First-principles data

With PBEsol, we obtain for Al$_2$O$_5$Sn (Cmcm) (+0.8% biaxial strain in the (001) plane) an average volume per atom of 11.1 Å³/atom.
Calculations on AlAsGa$_2$P$_2$ (P3m1) (+1% uniaxial strain along [1-100]) with GFN1-xTB (tight binding) yield an average volume per atom of 22.4 Å³/atom.
Calculations on HfSSe (P2/m) with LDA yield a calculated direct gap E$_g$,dir of 0.574 eV.
Calculations on SeTeW (P3m1) (at 2 GPa) with PBE+rVV10L yield an average volume per atom of 22.1 Å³/atom.
Calculations on t-HfO$_2$ (-1.5% uniaxial strain along [001]) with LDA yield a strain energy per atom of 2.819 meV atom⁻¹ and a longitudinal stress in uniaxial tension (+) or compression (−) of -5.770 GPa.
With PBEsol, we obtain for D022 TiAl3 (I4/mmm) an electronic density of states near the Fermi level (within about 0.2 eV) of 0.436 states/eV per atom, an average electron speed at the Fermi level of 4.599 10⁵ m/s, an orientationally averaged unscreened plasma frequency of 4.224 eV, an unscreened plasma energy in the basal plane of 4.346 eV, an intraband plasma energy for polarisation parallel to the c axis of 3.969 eV and an orientation-averaged ρλ product of 14.47 10⁻¹⁶ Ω m².
Calculations on N$_4$Nb$_2$TaZr (P3m1) (+2.4% biaxial strain in the (0001) plane, other dimensions held) with LAK yield an electronic density of states near the Fermi level (within about 0.2 eV) of 0.266 states/eV per atom.
With PBE+D3(BJ), we obtain for Hf3ZrS6Se2 (Pm) (remark: without LO-TO splitting) an ω$_{max}$(Γ) of 329 cm⁻¹.
With r2SCAN, we obtain for MnO2 (I4/m) (no spin) a unit cell dimension a of 9.811 Å, a lattice parameter c of 2.669 Å, a ρ$_{calc}$ of 4.495 g/cm3 and an average nearest-neighbor distance of 1.808 Å. Experiment gives MnO2 (α, I4/m) a = 9.788, c = 2.865 Å and a density of 4.21 g/cm³.
Calculations on C$_2$SiZr (P6$_3$mc) with PET-MAD-S 1.6 (machine-learned potential) yield an isotropic shear modulus μ (Hill approximation) of 70.48 GPa, a Hill-averaged Young's modulus of 184.1 GPa, an elastic tensor component C$_{11}$ of 263.4 GPa, an elastic tensor component C$_{12}$ of 87.25 GPa, an elastic tensor component C$_{13}$ of 114.1 GPa and an elastic tensor component C$_{33}$ of 269.7 GPa.
Calculations on Ba$_2$STe (R$\bar{3}$m) (-1.5% biaxial strain in the (0001) plane) with PET-OMAD-S+D3(BJ) (machine-learned potential) yield a strain energy per atom of 2.825 meV atom⁻¹ and a mean in-plane stress (negative in compression) of -0.866 GPa.
With PBE, we obtain for TaTi (P3m1) an electronic density of states near the Fermi level (within about 0.2 eV) of 1.435 states/eV per atom.